Computed values

formula; space group; case; theory; result
GdTaO4; P2/c; at 600 K; r²SCAN; "ω at 50% κph accumulation 66 cm^-1; ω at 90% κph accumulation 367 cm^-1"
α-Hg3S2Cl2; -; -; HSE06; "optical permittivity ε_opt 4.68; refractive index 2.16; linear birefringence 0.000; optical reflectivity at photon energies below Eg 0.135; electronic contribution to the polarizability 23.5 Å³ per formula unit"